Computed values

GaN in P-6m2 by GFN1-xTB (tight binding) -> energy relative to the wurtzite structure 588.8 meV/atom
NaCl-type CdS by PBE+D3 -> energy relative to the wurtzite structure 82.15 meV/atom
InN in F-43m, #216 by PET-OMAD-S (machine-learned potential) -> energy relative to the wurtzite structure 8.69 meV/atom
layered hexagonal AlN in P63/mmc, #194, started as P63/mmc by PET-OMat-S+D3(BJ) (machine-learned potential) -> energy relative to the wurtzite structure 95.11 meV/atom